Computed values

At the BEEF-vdW level, tetragonal VGeS4 (I4_1md) (remark: doubtful: the cell and its end members may not have kept one structure) shows an energy relative to the composition-weighted average of VS2 and GeS2 in their P42/mnm forms of -19.52 meV atom⁻¹.
According to MACE-MPA-0 (machine-learned potential), orthorhombic V3GeS8 (Immm) (remark: doubtful: the cell and its end members may not have kept one structure) has an energy relative to the composition-weighted average of VS2 and GeS2 in their P42/mnm forms of 9.887 meV atom⁻¹.
According to r2SCAN, orthorhombic VGe3S8 (Immm) (remark: not the ground state; doubtful: the cell and its end members may not have kept one structure) has an energy relative to the composition-weighted average of VS2 and GeS2 in their P42/mnm forms of -4.695 meV atom⁻¹.